monoclinic In3Bi2SbS6 (space group Cm, No. 8) / DFT-LDA (remark: doubtful: the cell and its end members may not have kept one structure) / energy relative to the composition-weighted average of InBiS2 and InSbS2 in their R3m forms: -0.748 meV atom⁻¹
K2MgZrS4 (space group P2/m) / DFT (PBEsol) / bulk modulus B: 50 GPa
Li2O (space group Pnma), (001) surface, 11.7 Å film / rev-vdW-DF2 / ionization energy: 4.12 eV
monoclinic Cu2CdGeS3Te (space group Cm, No. 8), arsenic on the sulfur site (As_S) (site 1 of 2), 1 in 12 / HSE06 hybrid DFT / theoretical maximum gap around the Fermi energy: 0.707 eV / theoretical HOMO-LUMO gap: 0.000 eV
Fe7B3 (space group P63mc) / OFR2 / electronic DOS in a window of about ±0.4 eV centered on the Fermi energy: 0.679 states/eV per atom / spin polarization around the Fermi energy: -35.53 % / largest single-site spin moment (m_max): 2.277 μ_B
monoclinic Mg2Pd5Ag3Au2 (space group Cm, No. 8) / DFT (PBEsol) / formation enthalpy: -0.33 eV/atom
rhombohedral AgCu3Ni2Sn2 (space group R-3m, No. 166) / HSE06 hybrid DFT / theoretical electronic band gap: 0.00 eV
monoclinic Co6NiAgCu4 (space group Cm, No. 8) / BLYP (remark: doubtful: it includes the strain energy of another functional's geometry) / energy relative to the composition-weighted average of Co3AgCu2 and Co3NiCu2 in their Amm2 forms: 12.72 meV atom⁻¹
trigonal TlMnSbI6 (11-20) (space group P312, No. 149), 3.8 Å film / r2SCAN meta-GGA / largest single-site spin moment (m_max): 4.536 μ_B
wurtzite zinc sulfide, neutral zinc monovacancy (V_Zn), 36-atom cell / optB88-vdW (remark: doubtful: the moment doesn't fit the electron count, so bands are partly filled on this k-mesh) / net spin magnetization integrated over the cell: 1.231 μ_B / largest single-site spin moment (m_max): 0.233 μ_B
vacancy-ordered double perovskite cesium tellurium chloride (space group Fm-3m, No. 225) / PBE0@PBE / theoretical minimum direct band gap: 4.353 eV
La3Pd4Zn4 (space group C2/m), Li substituting for Pd (next to 3 La and 6 Zn), 1 in 12 / BLYP / electronic DOS in a window of about ±0.4 eV centered on the Fermi energy: 0.577 states/eV per atom
rhombohedral V3Mo3Si2 (10-10) (space group R32, No. 155), 7.8 Å film / r2SCAN meta-GGA / theoretical electronic band gap: 0.00 eV
trigonal Pb3Se2Te (11-20) (space group P-3m1, No. 164), 8.8 Å film / DFT (PBEsol) / electron affinity (EA): 3.84 eV
cubic Mg2NiCu (space group Fm-3m, No. 225) / r2SCAN meta-GGA / electronic DOS in a window of about ±0.4 eV centered on the Fermi energy: 0.429 states/eV per atom
monoclinic In2B4SbAs5 (space group Cm, No. 8) / DFT (PBEsol) / density ρ: 5.738 g/cc / mean NN distance: 2.197 Å / cell parameter a: 12.63 Å / lattice parameter b: 3.289 Å / c: 11.29 Å / β (conventional cell): 108.3 deg